Simulation summary

Crystal  Method  Remark  Result
NbAu2(10-10)/Y3TaO7(110) stack  r²SCAN+rVV10 with HSE06 band edges  this method failed a lab check: a barrier's change between two metals on one substrate  n-type SBH 0.78 eV; p-type SBH 4.29 eV
R-3m RbNdSe2(10-14) on P63/mmc MoTe2(0001)  r²SCAN+rVV10  -  work per unit area to separate the interface into two free surfaces 0.32 J m-2; shortest interatomic distance across the interface 3.71 Å; interface dipole -0.28 eV
film of MoP(10-10) on InAs(110)  r²SCAN+rVV10  this method failed a lab check: work of separation  work per unit area to separate the interface into two free surfaces 0.78 J m-2
film of SiO0.44N1.04 on GaP  dielectric-dependent PBE0  a learned potential made the glass; this method failed its lab check  theoretical dielectric film band gap (Eg) 5.788 eV
AlN(0001)A on a V2O5(001) substrate  r²SCAN+rVV10 with HSE06 band edges  -  valence band offset (AlN relative to V2O5) -0.04 eV; conduction band offset (AlN relative to V2O5) 2.77 eV
NbSe2(0001)/Si(111) stack  r²SCAN+rVV10 with HSE06 band edges  this method failed a lab check: a barrier's change between two metals on one substrate  n-type SBH 0.19 eV; p-type SBH 0.93 eV
crystalline Ag3Au/HfO2 gate stack  r²SCAN with HSE06 band edges  a learned potential made the glass; doubtful  p-type SBH 3.327 eV
BaPdS2(110) on an AgCd2GaS4(110) substrate  r²SCAN+rVV10 with HSE06 band edges  -  valence band offset (BaPdS2 relative to AgCd2GaS4) 1.14 eV; conduction band offset (BaPdS2 relative to AgCd2GaS4) 0.12 eV